{"compound": "monoclinic hafnium oxide", "system": "O-site N next to O-site N, on the O site with 3 Hf neighbours at a mean 2.08 Å and the O site with 3 Hf neighbours at a mean 2.08 Å, net spin 0 μB at charge 0 and 1 μB at charge -1, in a metastable form at charge -1", "method": "HSE06", "remark": "it has rearranged away from the named sites; one charge is never the lowest (negative U); such energies were too low in their lab check", "E_opt (vertical), electron photoionization to the conduction band from charge -1 [eV]": 2.03}
{"compound": "NH₂/NH-terminated β-Si₃N₄(101̄0) with 4.5 NH₂ nm⁻² and 4.5 NH nm⁻²", "system": "S atom (in SH; bonded to H, and to Si of the surface; donating an H bond to N) of the adsorbed product of the step NH2* + H2S → SH* + NH3, coverage 0.76 per nm²", "method": "r2SCAN on r2SCAN+rVV10 geometries", "remark": "the product may have lower forms", "ground-state Bader charge of S [e]": -0.94, "q_Bader(S) with the core hole (hole charge included) [e]": -0.54, "extra electrons in the adsorbate's Bader volumes with the core hole relative to the ground state (overestimate of charge transfer)": 0.34}
{"compound": "α-alumina", "space_group": "R3̄c, #167", "system": "Al-site C next to an O vacancy defect, net spin 0 μB at charge +1 and 1 μB at charge 0, in a metastable form at charge +1", "method": "r2SCAN", "remark": "it has rearranged away from the named sites; one charge is never the lowest (negative U); this method missed its lab check", "trap level E_t − E_v (+/0) [eV]": 3.03, "trap depth E_c − E_t (+/0) [eV]": 4.12}
{"compound": "Si on Hf's site near the interface of HfO2 on Si(001)", "system": "2.9 Å into the amorphous HfO2 from interface 2, the lower (001) face of Si against HfO2, at a site bonded to 6 O", "method": "TASK", "remark": "one site in one model; shallow levels aren't counted; includes a wider rearrangement of the stack", "most stable charge state over the full Si bandgap [e]": 0.00}
{"compound": "magnesium- and zirconium-codoped wurtzite AlN, with 8.33% and 8.33% of cation sites occupied, respectively", "system": "(0001) film at -3% biaxial strain, one quasi-random Al40Mg4Zr4N48 cell, uniform polarization reversal through the layered hexagonal structure", "method": "PBEsol", "remark": "the same calculation in r2SCAN+rVV10 missed its lab check; real films switch at far lower fields", "forward intrinsic coercive field (maximum-slope estimate from the switching path) [MV/cm]": 40.8, "intrinsic coercive field for backward switching, from the steepest slope of the energy path [MV/cm]": 40.3}
{"compound": "Rh(cyclo[CCHCHCHCH]) adsorbed on Al/Rh-terminated RhAl(110) precovered with 4.9 AlCl per nm²", "system": "1.01 nm² cell", "method": "r2SCAN+rVV10//rev-vdW-DF2", "remark": "the same calculation in rev-vdW-DF2 missed its lab check on clean surfaces; an adsorbed state may be short-lived", "formation energy (reference species: Rh(s), CH₄(g), H₂(g)) [eV]": 5.37, "adsorption energy difference from the bare surface (positive if weaker) [eV]": -1.55}
{"compound": "BSG oxide with a 4:15 B-to-Si atomic ratio (simulation cell Si₃₀B₈O₇₂)", "system": "reaction B-O + H2 → B-H + H-O of one molecule with one B-O bond, at one 1.37 Å bond picked for a low transition state, with the attacked B bonded to 3 O, and the leaving O to 1 B and 1 Si at an angle of 125° to the bond", "method": "r2SCAN+rVV10", "remark": "barely checked against measurements; the glass is a bond-switching model; probably about 0.2 eV too low, to judge by coupled cluster on molecules; the attacked bond doesn't fully break", "transition state energy E_TS (referenced to the free gas and pristine glass) [eV]": 1.84, "E_act with respect to the molecule's most favorable state next to the bond [eV]": 1.91}
{"compound": "V_As defect in the vicinity of the interface between HfO₂ and the Ga-terminated (001) surface of GaAs", "system": "4.7 Å into the GaAs from interface 1, the upper cation-terminated (001) face of GaAs against HfO2, at a site bonded to 4 Ga", "method": "HSE06", "remark": "one site in one model", "net spin polarization N↑ − N↓ in charge state -1 [μB]": 0.00, "shortest Ga···Ga separation across the vacancy, charge state -1 [Å]": 2.59}
{"compound": "ruthenium", "space_group": "P6₃/mmc, #194", "system": "F-S pair, with F off-centre on a vacant Ru site and S on the Ru site,, 96-site supercell", "method": "RPBE on rescaled r2SCAN geometries", "remark": "not checked against measurements; may include binding to the vacancy beside F; the two sharing one site, which wasn't tried, may be lower; the interaction reaches far, so further shells and periodic images may matter; only an order of magnitude, with no vibrational entropy", "log₁₀ K_pair at 100 °C (dilute-limit equilibrium ratio of pair concentration to the product of isolated-solute concentrations, all per host atom)": 18.0, "log₁₀ K_pair at 400 °C (dilute-limit equilibrium ratio of pair concentration to the product of isolated-solute concentrations, all per host atom)": 10.0}
{"compound": "Si-O bond breaking by H₃PO₄(aq) plus H₃O⁺(aq) in SiO₂ modeled as a SiF₃-OSi(OH)₃ cluster", "system": "3 further explicit waters, etchant at 1 mol/L, its parts already together, associative path", "method": "ωB97M-V/SMD//B3LYP-D4", "remark": "this method missed its lab check", "product-complex free energy at 25 °C, referenced to the free reactants [kJ/mol]": 32.3}
{"compound": "formation of Hhfac* and NH₂* from hfac* and NH₃* on Rh(100)", "system": "Hhfac: hexafluoroacetylacetone (enol), hfac: hexafluoroacetylacetonate", "method": "r2SCAN+rVV10//rev-vdW-DF2", "remark": "the same calculation in rev-vdW-DF2 missed its lab check; a lower minimum lies just before the saddle", "activation energy E_a (reference: reactants adsorbed separately) [eV]": 0.71}
{"compound": "F⁻-mediated oxidation of the Si-Si linkage of cluster Si(SiH₃)₃-SiH₃ (silicon model) by H₂O₂ in H2O", "system": "3 further explicit waters, etchant at 1 mol/L, its parts already together, multistep oxidation", "method": "ωB97M-V/C-PCM//B3LYP-D4", "remark": "this method missed its lab check; no saddle was found, so a constrained structure stands in for it", "TS1 Gibbs energy minus the sum of the isolated reactant Gibbs energies (Si-F formation, Si-Si scission, T = 25 °C) [kJ/mol]": 58.8}
{"compound": "amorphous In-Ga-Zn oxide (In:Ga:Zn = 3:1:1)", "system": "O atom (bonded to 2 In, 1 Ga and 1 Zn; 3.38 Å from the defect) at an O vacancy with one H 2.1 Å away (charge -1; as H on metal; the missing O was bonded to 1 In and 3 Zn; the metals nearest to the vacant site are Zn at 1.6 Å, Zn at 1.9 Å, In at 2.0 Å, Zn at 2.7 Å and Zn at 3.3 Å)", "method": "LAK on r2SCAN geometries", "remark": "such values missed their lab check; a learned potential made the glass; it may ionize in a larger cell; metals trap two of the electrons, and in HSE06 such forms are almost never as stable as charge +1", "oxygen-17 quadrupolar coupling C_Q [MHz]": -2.18}
{"compound": "gaseous Rh(NH2)2F4", "method": "PW6B95-D3(BJ)//ωB97X-D3(BJ)", "remark": "the doublet is spin-contaminated, so the true gap may be twice this", "doublet–quartet energy difference E(doublet) − E(quartet) [kJ/mol]": 41.0}
{"compound": "ZrSi2", "space_group": "Cmcm", "system": "C49 structure, axes c < a < b, in tension along [010], other stresses relaxed", "method": "r2SCAN", "lateral strain normal to both the tensile axis and [100] at 1% elongation [%]": -0.1, "lateral strain normal to both the tensile axis and [100] at 2.5% elongation [%]": -0.4, "lateral strain normal to both the tensile axis and [100] at 5% elongation [%]": -0.7, "lateral strain normal to both the tensile axis and [100] at 7.5% elongation [%]": -1.1, "lateral strain normal to both the tensile axis and [100] at 10% elongation [%]": -1.5, "lateral strain normal to both the tensile axis and [100] at 12.5% elongation [%]": -2.0}
{"compound": "low-cristobalite SiO₂(101) (single-silanol coverage: 4.9 nm⁻²)", "system": "loss peak (mostly the bend of OH bonded to Hf and Si) in the infrared difference spectrum (after less before, reacting groups only, field normal to the surface, 20 cm-1 line width) of the step O-HfI3* + H2O → O-HfI2(OH)* + HI (earlier: HfI4 binds at O-H and loses I as HI), 1.6 nm² cell", "method": "r2SCAN+rVV10", "remark": "not checked against measurements; the product may have lower forms", "integrated IR intensity of a single line as high as the loss peak, per cell [km/mol]": 110}